DFT results

r2SCAN+rVV10 predicts that a surface Mo atom (bonded to O and 9 Mo, and to N and F of the adsorbate; 1.0 Å below the adsorbate-free surface's top heavy atom) beside reacted NF3 (split into N (on Mo) and 3 × F (on Mo)) on (110) surface of molybdenum with a 2×1 superstructure of oxygen in threefold hollows at half-monolayer coverage (θ = 0.89 nm⁻²) (remark: other products may be lower) has a bond length Mo-O of 1.96 Å, a shortest bond length Mo-Mo of 2.56 Å, a longest bond length Mo-Mo of 3.34 Å, a bond length Mo-N (to the adsorbate) of 1.92 Å and a bond length Mo-F (to the adsorbate) of 2.09 Å.